compound & space group & case & theory & remark & result \\
\hline
N/F anion-codoped Pca21 Hf0.5Zr0.5O2, N on 3.12% and F on 3.12% of the anion sublattice & - & unstressed, disorder represented by a single Hf16Zr16O60N2F2 quasirandom cell & r2SCAN+rVV10 & not checked against measurements & mean electronic dielectric constant 4.93 \\
a shorted capacitor of polar (Pca21) Hf0.5Zr0.5O2 (001) between Mo(110) electrodes & - & 8 cation planes thick, ordered alloy, bcc Mo strained to fit the film, abrupt single-domain model, polarization counted from cubic fluorite, polarized from bottom to top, with one added O atom between cation planes 5 and 6 from the bottom, one per 79 Å², neutral cell & PBEsol on r2SCAN+rVV10 geometries & not checked against measurements; the added atom left the layer that it was put in; the defect may be spread over several sites; includes a change in the film far from the defect & incorporation energy of the added O relative to O2 at 0 K, uncorrected -3.62 eV \\
am-Al2O3 with a surface OH concentration of 7.2 per nm² & - & C atom (bonded to 2 H, N and C; one of 4 alike) of intact adsorbed SiH2(NEt2)2, coverage = 0.45/nm2 & r2SCAN ΔSCF on r2SCAN+rVV10 geometries & its lab check passed, but had no case like this; one small patch, and a learned potential made the glass; the surface is metastable, as it has a lower form & C 1s binding energy (referenced to the vacuum level of the adsorbate-free surface, calibrated to one measured line) 291.06 eV \\
amorphous indium-zinc oxide (1:3 In:Zn) & - & Zn atom (with a share of the trapped electrons; neighbours O at 1.96, 2.01 and 2.01 Å; nearest metal Zn at 2.80 Å; 1.48 Å from the defect) at an O vacancy (charge 0; the missing O was bonded to 1 In and 3 Zn; nearest metals Zn at 1.5 Å, Zn at 1.5 Å, In at 2.1 Å, Zn at 2.5 Å and Zn at 3.0 Å) & r2SCAN & not checked against measurements; a learned potential made the glass; it may ionize in a larger cell; with the core hole its sign may differ & initial-state chemical shift of the Zn 1s binding energy from its mean in the defect-free film 0.76 eV; initial-state Zn 1s core-level shift (CLS) from the same atom's binding energy in the pristine structure 0.80 eV \\
the reaction CHCCHCHCHC* → CHCCH* + CHCHC* on N/Ti-terminated TiN(100) & - & - & optB88-vdW//rev-vdW-DF2 & not checked against measurements & surface reaction energy ΔE, each adsorbate in its own cell 1.04 eV \\
4H-silicon carbide & - & rhodium interstitial defect (Rh_i), 4H polytype, charge +1, spin 1, about C3v symmetry, nucleus: Rh with 6 Si at 2.17 to 2.58 Å and 6 C at 2.18 to 2.33 Å, part of the defect and with the most spin & HSE06 & the ground state is unsure & atomic spin population (Voronoi partitioning) 1.113 electrons; local p-channel spin population (PAW-sphere projection) -0.004 electrons; atomic d spin population ρ_d (PAW sphere) 1.119 electrons \\
single silicon atom on the (0001) face of hafnium & - & - & transition-state theory on RPBE with PBEsol's prefactor & the same calculation in r2SCAN+rVV10 missed its lab check on barriers; the slab's magnetism may be an artefact & hopping rate per path in the easiest direction at 25 °C 2.2e+08 s⁻¹; hopping rate per path in the easiest direction at 100 °C 1.6e+09 s⁻¹; hopping rate per path in the easiest direction at 250 °C 1.6e+10 s⁻¹; hopping rate per path in the easiest direction at 400 °C 5.7e+10 s⁻¹ \\
decomposition of adsorbed Al(CH3CH(CH2)CH3)3 to Al(CH3CH(CH2)CH3)2* + CH3CH(CH2)CH3* on the Al-terminated RuAl(100) slab & - & - & RPBE//rev-vdW-DF2 & this method puts whole depositions too far uphill & surface reaction energy ΔE, each adsorbate in its own cell -0.19 eV \\
Ir(CH2CHCH2)(CO)3* on CH2CHCH2-precovered Ir(111), 3.1 CH2CHCH2 nm⁻² & - & cell cross-section 1.61 nm^2 & optB88-vdW//rev-vdW-DF2 & the same calculation in rev-vdW-DF2 missed its lab check on clean surfaces; a bond is so stretched that an adsorbate may be little more than its pieces; a ligand is bound by another atom than usual; an adsorbed state may be short-lived; it may split as it lands & change in adsorbate binding energy from the clean surface (positive = weakened, negative = strengthened) 0.95 eV \\
TiN(001)/a-SiO2/TiN(001) stack with 1.7 extra O atoms per nm² & - & O atom (bonded to 1 Si at 1.62 Å and 1 La at 2.20 Å with an angle of 149°; bonded to the added La; 3.7 Å into the amorphous SiO2 from the electrode's outer plane) at La on Si's site (2.9 Å into the amorphous SiO2 from the electrode's outer plane) in a stack & r2SCAN ΔSCF & atoms' shifts narrowly missed their lab check; one small model of the interface; atoms move off their sites & defect-induced shift in the O 1s binding energy of the same atom -2.07 eV \\
InP (F-43m) with B on 6.25% of the In sites (1.2×10²¹ cm⁻³) & - & periodic array of neutral dopants, at the undoped r2SCAN+rVV10 lattice, no spin-orbit coupling & r2SCAN & not checked against measurements & host-band free-carrier count per dopant 0.00 \\
hydroxylated monoclinic ZrO2(-111), with 4.5 bridging OH per nm² & - & C atom (bonded to 3 H and C) of intact adsorbed Si(nPr)Cl3, coverage 0.75 per nm² & PBEsol ΔSCF on r2SCAN+rVV10 geometries & its lab check passed, but had no case like this; partly dissociated, with a bond stretched by over 18%; at best metastable, as a reacted form is lower; a bond of the surface opens & C 1s binding energy (referenced to the vacuum level of the adsorbate-free surface, calibrated to one measured line) 289.33 eV \\
a Si vacancy near the interface of SiO2 on 4H-SiC(1-100) & - & 3.7 Å into the 4H-SiC from interface 1, at a site bonded to 4 C & HSE06 & one site in one model; a metastable level; the defect moves or rebonds away from this site; this method missed its lab check & E_t − E_v (+1/-1), 4H-SiC 2.03 eV \\
initially bare Mo(110), then modified (added S: 3.6 per nm²) & - & recoil ejection of Mo from the surface, kick along the outward normal to the Mo atom, which has 10 Mo-Mo and 1 Mo-S bonds to the surface and lies 1.68 Å below the highest atom, 0.84 nm² cell at 0 K & r2SCAN molecular dynamics & not checked against measurements & estimated outward kinetic energy of the ejected Mo atom after a recoil of 8.081 eV 0.36 eV; estimated outward kinetic energy of the ejected Mo atom after a recoil of 10.7 eV 3.00 eV \\
HfZrO4 & Pc & W on Hf's site next to interstitial H, polar orthorhombic phase, Hf and Zr in alternate (001) planes, charge -1, C1 symmetry, local vibrational mode: the 2nd highest of 3 & r2SCAN & - & H→D isotope shift of the defect's harmonic vibrational frequency -422.2 cm^-1; H/D wavenumber ratio in the harmonic approximation on deuteration of the defect 1.397 \\
vanadium mononitride (VN) & P-6m2 & solute Cr atoms, chemical potentials bounded by the elemental phases or spontaneous vacancy formation, competing compounds not considered & r2SCAN & this method missed its lab check & activation energy for V-vacancy-mediated diffusion at equilibrium under V-rich conditions, referenced to the most stable site 7.12 eV; equilibrium activation energy for diffusion by the V vacancy mechanism, relative to its most stable site (N-rich limit) 4.41 eV \\
interstitially incorporated Mo in amorphous CaMgSi2O6 & - & in the 0 charge state, mean over the most stable site of each cell & r2SCAN & a learned potential made the glass & Bader effective charge of Mo, positive for electron loss 0.98 e; total magnetization 3 μB \\
CdTe (F-43m) with Li replacing 6.25% of the Cd atoms (9.0×10²⁰ cm⁻³) & - & without spin-orbit coupling, r2SCAN+rVV10 cell size and shape kept as before doping, periodically spaced neutral dopants & HSE06 on r2SCAN geometries & not checked against measurements & rms hole–defect scattering matrix element of the dopant multiplied by supercell volume Ω, for q = 0.68 Å⁻¹ at 0.19 eV from the valence band maximum 22 eV Å³ \\
rhombohedral LAO & R-3c & aluminum vacancy (V_Al), net spin moment: 2 μB for charge +1, 1 μB for charge 0, metastable defect configuration for charge 0 & DD-r2SCAN & the same atoms are lower as another defect & configuration coordinate displacement ΔQ for the +1/0 transition 3.83 amu^½ Å; largest atomic displacement between the +1 and 0 charge states 0.31 angstrom \\
amorphous InGaZnO_x (In/Ga/Zn molar ratio 2/3/1) & - & O atom (bonded to 1 In and 2 Ga at 1.86 to 2.27 Å), quenched sample no. 5, free of defects & r2SCAN & such values missed their lab check; a learned potential made the glass & C_Q(¹⁷O) 5.72 MHz; η_Q 0.19 \\
clean Ge(001)-2x1 & - & reaction Si4H10(g) → Si2H5* + Si2H5* (dissociative adsorption; the two halves go to facing atoms of two dimer rows) at whichever two nearby dimer atoms give the lowest path (bare Ge and bare Ge), periodic surface cell, 2.56 nm² & r2SCAN+rVV10 & this method missed its lab check on barriers; a lower path may exist & energy barrier measured from the adsorbed state 0.88 eV; apparent activation energy (TS relative to the separated reactants) 0.01 eV; activation energy of the reverse reaction 1.82 eV; E_a,overall (largest energy increase from any state to a later one) 0.88 eV \\
gaseous NbCl4(OtBu) & - & name: (tert-butoxo)tetrachloroniobium & ωB97M-V without VV10//ωB97X-D3(BJ) & - & dipole moment 5.25 D \\
the aqueous conversion of [Ce(C10H13N2O8)(H2O)2] (distorted dodecahedral, doublet, ligand bound by 2 amine N and 4 carboxyl O, protonated at carboxyl O) to [Ce(C10H13N2O8)(H2O)] (pentagonal bipyramidal, doublet, ligand bound by 2 amine N and 4 carboxyl O, protonated at carboxyl O) & - & balanced by liquid water; ligand, in any protonation state: ethylenediaminetetraacetate & ωB97M-V/SMD//B3LYP-D4 with no outer waters & not checked against measurements & standard Gibbs free energy change at 25 °C 6.3 kJ/mol \\
Ti2AlC & P6_3/mmc & MAX phase, tensile loading along [10-10] under uniaxial-stress conditions & PBEsol & past the first instability in r2SCAN & σ_true (tension, ε = 15%) 28.8 GPa; σ_true (tension, ε = 17.5%) 30.1 GPa; σ_true (tension, ε = 20%) 30.6 GPa; σ_true (tension, ε = 22.5%) 30.3 GPa; σ_true (tension, ε = 25%) 28.9 GPa \\
cubic Y2O3 & Ia-3 & N on O's site next to Si on Y's site, charge +4, C1 symmetry, local vibrational mode: the 6th highest of 6, shared by the defect's N and Si & r2SCAN & - & kinetic energy distribution (KED) fraction for the N atom in the defect 0.42; fraction of the mode's kinetic energy on one O atom 1.48 Å from the defect N atom 0.20; kinetic energy distribution (KED) fraction for the Si atom in the defect 0.16; fraction of the mode's kinetic energy on one O atom 1.65 Å from the defect Si atom 0.05; fraction of the mode's kinetic energy on one O atom 1.62 Å from the defect Si atom 0.03; fraction of the mode's kinetic energy on one O atom 1.46 Å from the defect N atom 0.02 \\
surface-hydroxylated m-HfO2(-111) (2.3 OH_t and 2.3 OH_br per nm²) & - & surface O atom (bonded to Hf, and to Ta of the adsorbate; accepting an H bond from O; level with the adsorbate-free surface's top heavy atom) beside the adsorbed product of the step O-H* + Ta(NtBu)(NEt2)3 → O-Ta(NtBu)(NEt2)2* + HNEt2, coverage = 0.76/nm2 & HSE06 ΔSCF on r2SCAN+rVV10 geometries & its lab check passed, but had no case like this; the product may have lower forms & O 1s binding energy (referenced to the vacuum level of the adsorbate-free surface, calibrated to one measured line) 535.30 eV; O 1s chemical shift referenced to the substrate's own O 1s line 0.11 eV \\
amorphous InGaZnO4 of low density (5.53 g/cm³) & - & Zn atom (bonded to 5 O; 3.84 Å from the defect) at two interstitial H from a split H2 (charge 0; as one H on metal and a hydroxyl; the metals nearest to either H are Zn at 1.6 Å, Ga at 2.4 Å, Zn at 2.5 Å, Ga at 2.6 Å and Zn at 2.7 Å) & r2SCAN & not checked against measurements; a learned potential made the glass; with the core hole its sign may differ & initial-state chemical shift of the Zn 1s binding energy from its mean in the defect-free film -0.45 eV; initial-state Zn 1s core-level shift (CLS) from the same atom's binding energy in the pristine structure 0.01 eV \\
Hf_Si close to the SiO2–Si3N4 interface & - & mixed N/O coordination (1 N, 3 O), 1.3 Å inside a-SiO2 from interface 2 & HISS & one site in one model; shallow levels aren't counted & thermodynamically stable charge state for all Fermi levels in the gap of amorphous Si3N4 0.00 e \\
amorphous InGaZnO_x (In/Ga/Zn molar ratio 5/1/6) & - & Zn atom (bonded to 5 O; to 4 O without the defect; 3.63 Å from the defect) at an O vacancy with one H 2.5 Å away (charge -1; as H on metal; the missing O was bonded to 2 In and 2 Zn; the metals nearest to the vacant site are In at 1.6 Å, In at 1.9 Å, In at 2.5 Å, Zn at 2.5 Å and Zn at 2.8 Å) & r2SCAN & such values missed their lab check; a learned potential made the glass; it may ionize in a larger cell; metals trap two of the electrons, and in HSE06 such forms are almost never as stable as charge +1; includes a lasting rearrangement of the glass; the sign means little, as η is near 1 & zinc-67 quadrupolar coupling C_Q -13.1 MHz; η_Q 0.97 \\
Si0.5Ge0.5(100)-(2×1), with one H on each dimer atom & - & reaction Si-H* + InMe3 → Si-InMe2* + CH4 (ligand exchange on a hydrogen-ended surface), 1.22 nm² cell & ωB97M-V//r2SCAN+rVV10 & not checked against measurements; one random arrangement of the alloy & adsorption energy prior to reaction, negative for binding -0.58 eV; ΔE_rxn from the separated reactants to the separated products -1.19 eV; pre-desorption reaction energy, from separated reactants to adsorbed products -1.37 eV; desorption energy of the volatile product 0.17 eV \\
gaseous MgCp(NEt2) & - & name: (cyclopentadienyl)(diethylamido)magnesium & binary-encounter-Bethe (BEB) theory on Hartree-Fock orbitals with an ωB97M-V threshold & not checked against measurements & peak position of the electron-impact ionization cross section 72 eV \\
adsorbed TaBr5 on Si-terminated TaSi2(10-12) carrying 6.5 pre-adsorbed I per nm² & - & cell cross-section 1.53 nm^2 & r2SCAN+rVV10//rev-vdW-DF2 & the same calculation in rev-vdW-DF2 missed its lab check on clean surfaces; the surface itself rearranges; an adsorbed state may be short-lived; the search may have missed a lower arrangement of the layer; the clean surface was searched harder than the layer; it binds differently on the clean surface & change in adsorbate binding energy from the clean surface (positive = weakened, negative = strengthened) 1.49 eV \\